## fluorinated wurtzite ZnO(10-10), with 11.9 F per nm², reaction Zn(NH3)2* + 2 F* → Zn vacancy + ZnF2(NH3)2(g) at a top Zn atom (originally bonded to 4 F and 1 O), 1.34 nm² cell
rev-vdW-DF2//r2SCAN+rVV10 results
remark: not checked against measurements; the surface is metastable, as it has a lower form
desorption energy of the etch product: 2.87 eV

## fluorinated α-Al2O3(0001) with 15.3 F/nm², reaction Al* + 3 F* → Al vacancy + AlF3(g) at a top Al atom (originally bonded to 3 O and 3 F), 1.37 nm² cell
RPBE//r2SCAN+rVV10 results
remark: not checked against measurements
desorption energy of the etch product: 2.45 eV

## surface-fluorinated β-Ga2O3(010), 11.6 F nm⁻², reaction Ga(py)* + 3 F* → Ga vacancy + GaF3(py)(g) (py = pyridine) at a top Ga atom (originally bonded to 3 F and 2 O), 1.37 nm² cell
RPBE//r2SCAN+rVV10 results
remark: not checked against measurements; the surface is metastable, as it has a lower form
desorption energy of the etch product: 1.92 eV

## Cl-covered monoclinic HfO2(-111), 9.2 Cl atoms/nm², reaction Hf(OCH3)4* → Hf vacancy + Hf(OCH3)4(g) at a top Hf atom (originally bonded to 4 O and 3 Cl), 1.31 nm² cell
RPBE//r2SCAN+rVV10 results
remark: not checked against measurements; a state may be metastable; includes the strain of a crowded layer; may include a rearrangement of the surface
desorption energy of the etch product: 0.64 eV

## α-AlF3(01-12), five-coordinated site, reaction Al(NH3)2* + 3 F* → Al vacancy + AlF3(NH3)2(g) at a top Al atom (originally bonded to 5 F), 1.92 nm² cell
rev-vdW-DF2//r2SCAN+rVV10 results
remark: not checked against measurements; a state may be metastable
desorption energy of the etch product: 4.12 eV